{"compound": "WMoCr", "space_group": "I4mm, #107", "method": "r2SCAN meta-GGA", "5d-projected local density of states at the Fermi level per eV per tungsten atom": 0.36, "4d-projected local density of states at the Fermi level per eV per molybdenum atom": 0.43, "3d-projected local density of states at the Fermi level per eV per chromium atom": 0.55}
{"compound": "CaScZrIr2", "space_group": "I-4m2", "method": "r2SCAN meta-GGA", "3d-projected local density of states at the Fermi level per eV per calcium atom": 0.23, "3d-projected local density of states at the Fermi level per eV per scandium atom": 0.44, "4d-projected local density of states at the Fermi level per eV per zirconium atom": 0.67, "5d-projected local density of states at the Fermi level per eV per iridium atom": 0.21}
{"compound": "La2Au2Bi", "space_group": "P4/mbm, #127", "method": "r²SCAN+rVV10", "5d-projected local density of states at the Fermi level per eV per lanthanum atom": 0.60, "4f-projected local density of states at the Fermi level per eV per lanthanum atom": 0.084, "5d-projected local density of states at the Fermi level per eV per gold atom": 0.033, "6s-projected local density of states at the Fermi level per eV per bismuth atom": 0.041, "6p-projected local density of states at the Fermi level per eV per bismuth atom": 0.20}
{"compound": "AgSnP14", "space_group": "Pnma, #62", "method": "r2SCAN meta-GGA", "4d-projected local density of states at the Fermi level per eV per silver atom": 0.12, "5s-projected local density of states at the Fermi level per eV per tin atom": 0.24, "5p-projected local density of states at the Fermi level per eV per tin atom": 0.66, "3p-projected local density of states at the Fermi level per eV per phosphorus atom": 0.19}
{"compound": "MgIn2Ge", "space_group": "P4/mmm", "method": "r2SCAN meta-GGA", "5s-projected local density of states at the Fermi level per eV per indium atom": 0.16, "5p-projected local density of states at the Fermi level per eV per indium atom": 0.27, "4s-projected local density of states at the Fermi level per eV per germanium atom": 0.068, "4p-projected local density of states at the Fermi level per eV per germanium atom": 0.53}
{"compound": "Ti2Nb3Ge3", "space_group": "Cmcm, #63", "method": "r2SCAN meta-GGA", "3d-projected local density of states at the Fermi level per eV per titanium atom": 1.11, "4d-projected local density of states at the Fermi level per eV per niobium atom": 0.97, "4s-projected local density of states at the Fermi level per eV per germanium atom": 0.027, "4p-projected local density of states at the Fermi level per eV per germanium atom": 0.12}
{"compound": "Zr2V2SnSi", "space_group": "P4mm, #99", "method": "r2SCAN meta-GGA", "4d-projected local density of states at the Fermi level per eV per zirconium atom": 0.53, "3d-projected local density of states at the Fermi level per eV per vanadium atom": 0.65, "5s-projected local density of states at the Fermi level per eV per tin atom": 0.005, "5p-projected local density of states at the Fermi level per eV per tin atom": 0.12, "3p-projected local density of states at the Fermi level per eV per silicon atom": 0.078}
{"compound": "Sc2IrGa2", "space_group": "P4/mbm", "method": "r2SCAN meta-GGA", "3d-projected local density of states at the Fermi level per eV per scandium atom": 0.67, "5d-projected local density of states at the Fermi level per eV per iridium atom": 0.38, "4s-projected local density of states at the Fermi level per eV per gallium atom": 0.006, "4p-projected local density of states at the Fermi level per eV per gallium atom": 0.24}